Calculated properties

bare Cu(111) surface, reaction C4H11O3Si* + H2 → Si(nBu)(OH)3 + H* at a full inhibitor layer of butyltrihydroxysilane (bound by Si(nBu)(OH)3 → SiC4H11O3* + ½ H2; 5.4 per nm²), supercell area of 1.48 nm²
functional: RPBE//r2SCAN+rVV10
remark: r2SCAN+rVV10 missed its lab check on layers' densities and losses; other bonds change too; the reference surface relaxed to a lower form
net reaction energy with reactants and products at infinite separation: -1.65 eV
ΔE_des (gaseous product): -2.22 eV

amorphous SiO2 surface with an OH density of 4.1 nm⁻², reaction [C6H5O]* + HfCl4 → Cl* + [C6H5O]HfCl3 at a full inhibitor layer of phenol (bound by phenol + OH* → C6H5O* + H2O; 4.1 per nm²), less one molecule per cell,, supercell area of 1.45 nm²
functional: HSE06-D3(BJ)//r2SCAN+rVV10
remark: not checked against measurements; one patch of a glass that a learned potential made; the slab has a lower form
energy of the adsorbed products relative to the separated reactants: -0.26 eV
net reaction energy with reactants and products at infinite separation: 0.68 eV

bare Mo(110) surface, reaction C4H9S* + H2 → BuSH + H* at a full inhibitor layer of butanethiol (bound by BuSH → C4H9S* + ½ H2; 5.9 per nm²), supercell area of 1.54 nm²
functional: RPBE//r2SCAN+rVV10
remark: r2SCAN+rVV10 missed its lab check on layers' densities and losses
net reaction energy with reactants and products at infinite separation: 0.23 eV

a-HfO2 with 6.7 F/nm², reaction [C6H6N]H* + Ru(EtCp)2 → [C6H6N]Ru(EtCp)* + EtCpH (Ru(EtCp)2 = bis(ethylcyclopentadienyl)ruthenium) at a full inhibitor layer of aniline (bound by aniline → aniline*; 3.3 per nm²), less one molecule per cell,, supercell area of 1.19 nm²
functional: r2SCAN+rVV10
remark: not checked against measurements; one patch of a glass that a learned potential made; other bonds change too; the slab has a lower form
energy of the adsorbed products relative to the separated reactants: 1.11 eV
net reaction energy with reactants and products at infinite separation: 2.07 eV

bare Ru(0001) surface, reaction HfCl4 → HfCl4* (between the inhibitors) at a full inhibitor layer of butyltrihydroxysilane (bound by Si(nBu)(OH)3 → SiC4H11O3* + ½ H2; 5.1 per nm²), less one molecule per cell,, supercell area of 1.57 nm²
functional: r2SCAN+rVV10
remark: not checked against measurements; the reference layer relaxed to a lower form
energy of the adsorbed products relative to the separated reactants: -1.93 eV

Si(100)-2×1 fully covered by H–Si–Si–NH2 dimers with the same orientation along the row, reaction Si-H* + Ru(dmbd)(CO)3 → Si-Ru(CO)3(dmbd·H)* (Ru(dmbd)(CO)3 = tricarbonyl(2,3-dimethylbutadiene)ruthenium), supercell area of 1.18 nm²
functional: ωB97M-V//r2SCAN+rVV10
remark: not checked against measurements
energy of the adsorbed products relative to the separated reactants: -0.28 eV

amorphous Al2O3 surface with an OH density of 7.2 nm⁻², reaction C8H11O2Si* + H2 → C8H12O2Si + H* at a full inhibitor layer of trimethoxy(phenyl)silane (bound by SiPh(OMe)3 + H* → SiC8H11O2* + CH4O; 1.8 per nm²), supercell area of 1.11 nm²
functional: r2SCAN+rVV10
remark: this method missed its lab check on layers' densities and losses; one patch of a glass that a learned potential made; the slab has a lower form
net reaction energy with reactants and products at infinite separation: 2.39 eV

bare TiN(100) slab, reaction Mo(CO)6 → MoC6O6* (in which its C bonds to the surface's N), supercell area of 1.16 nm²
functional: optB88-vdW//r2SCAN+rVV10
remark: not checked against measurements
energy of the adsorbed products relative to the separated reactants: -1.12 eV

wurtzite CoO(0001) with 5.7 bridging OH per nm² (a model of cobalt's native oxide), reaction HfCl4 → HfCl3* + Cl* at a full inhibitor layer of 3-hexyne (bound by hexyne + H* → C6H11*; 2.8 per nm²), 1.40 nm² cell
functional: r2SCAN+rVV10
remark: not checked against measurements; in the adsorbed product the ligand only bridges to the surface
energy of the adsorbed products relative to the separated reactants: -0.64 eV

bare W(110), reaction Hf(NMe2)4 → C8H23HfN4* + H* (by C-H scission; Hf(NMe2)4 = tetrakis(dimethylamido)hafnium) at a full inhibitor layer of diethyl disulfide (bound by Et2S2 → 2 C2H5S*; 2.7 per nm²), 1.48 nm² cell
functional: optB88-vdW//r2SCAN+rVV10
remark: not checked against measurements; a product has no bond to the surface, and might desorb; the inhibitors move aside, over an unknown barrier
energy of the adsorbed products relative to the separated reactants: 0.43 eV

amorphous Si2N2O surface model with NH2, OH and NH groups at respective areal densities of 1.7, 3.4 and 3.4 nm⁻², reaction O-[C3H9Si]* + Hf(NMe2)4 → O-Hf(NMe2)3* + [C3H9Si]NMe2 (Hf(NMe2)4 = tetrakis(dimethylamido)hafnium) at a full inhibitor layer of (dimethylamino)trimethylsilane (bound by SiMe3(NMe2) + H* → SiC3H9* + C2H7N; 2.5 per nm²), less one molecule per cell,, supercell area of 1.18 nm²
functional: r2SCAN+rVV10
remark: not checked against measurements; its edge-sharing tetrahedra may be unusually reactive; one patch of a glass that a learned potential made; the slab has a lower form
energy of the adsorbed products relative to the separated reactants: -0.32 eV
net reaction energy with reactants and products at infinite separation: -0.66 eV

Si0.5Ge0.5(100)-(2×1), with one H on each dimer atom, reaction GeCl4 → GeCl3* + Cl* (opening one of the surface's Si-Ge bonds), 1.22 nm² cell
functional: r2SCAN+rVV10
remark: not checked against measurements; one random arrangement of the alloy; other bonds change too
energy of the adsorbed products relative to the separated reactants: 0.34 eV

amorphous WO3 with 4.1 OH per nm² (a model of tungsten's native oxide), carrying the product of O-H* + RuCpEt(CO)2 → O-Ru(C5H5)(CO)2* + C2H6, reaction Ru(C5H5)(CO)2* + H2 → RuH(CO)2* + CpH, supercell area of 1.46 nm²
functional: HSE06-D3(BJ)//r2SCAN+rVV10
remark: not checked against measurements; one patch of a glass that a learned potential made; other bonds change too; the precursor's own reaction is doubtful
energy of the adsorbed products relative to the separated reactants: 0.95 eV
ΔE_des (gaseous product): 0.04 eV

AlN(0001), with NH2 on three in four of the top Al atoms and NH3 on the rest, carrying the product of N-H* + MoCp2H2 → N-MoH2(C5H5)* + CpH, reaction MoH2(C5H5)* + H2 → MoH3* + CpH, supercell area of 1.00 nm²
functional: HSE06-D3(BJ)//r2SCAN+rVV10
remark: not checked against measurements; the polar slab has an unscreened field; the precursor's own reaction is doubtful
energy of the adsorbed products relative to the separated reactants: -0.12 eV
net reaction energy with reactants and products at infinite separation: 1.94 eV
ΔE_des (gaseous product): 2.07 eV

H/Ge(100)-(2×1) at one H per dimer atom, reaction Ru(EtCp)2 → Ru(EtCp)* + EtCp* (with further changes of bonds; Ru(EtCp)2 = bis(ethylcyclopentadienyl)ruthenium), supercell area of 1.28 nm²
functional: rev-vdW-DF2//r2SCAN+rVV10
remark: not checked against measurements; other bonds change too
reaction energy from the separated reactants to the adsorbed products, with the surface annealed: 0.34 eV

amorphous MoO3 with 4.1 OH per nm² (a model of molybdenum's native oxide), reaction C5H5N* + H2O → C5H5NO + 2 H* at a full inhibitor layer of pyridine (bound by pyridine → C5H4N* + H*; 2.0 per nm²), 1.46 nm² cell
functional: HSE06-D3(BJ)//r2SCAN+rVV10
remark: r2SCAN+rVV10 missed its lab check on layers' densities and losses; one patch of a glass that a learned potential made
net reaction energy with reactants and products at infinite separation: 1.37 eV
annealed-surface reaction energy, separated reactants to separated products: 1.05 eV

4H-SiC(0001) surface with each outermost Si atom capped by a single H, reaction Si-H* + Hf(NEtMe)4 → Si-NEtMe* + HfH(NEtMe)3 (Hf(NEtMe)4 = tetrakis(ethylmethylamido)hafnium), supercell area of 1.56 nm²
functional: HSE06-D3(BJ)//r2SCAN+rVV10
remark: not checked against measurements; on the hexagonally stacked one of this polytype's two terraces; the gaseous product is hardly bound there
energy of the adsorbed products relative to the separated reactants: 1.32 eV

amorphous Si3N4 with 4.3 NH2 and 4.3 NH per nm², reaction Ru(tmm)(CO)3 → Ru(tmm)(CO)2* + CO (Ru(tmm)(CO)3 = tricarbonyl(trimethylenemethane)ruthenium) at a full inhibitor layer of 1,2-ethanedithiol (bound by ethanedithiol + NH2* → C2H5S2* + NH3; 3.4 per nm²), less one molecule per cell,, 1.16 nm² cell
functional: rev-vdW-DF2//r2SCAN+rVV10
remark: not checked against measurements; its edge-sharing tetrahedra may be unusually reactive; one patch of a glass that a learned potential made; the reference layer relaxed to a lower form; the slab has a lower form
energy of the adsorbed products relative to the separated reactants: 0.70 eV
net reaction energy with reactants and products at infinite separation: 0.88 eV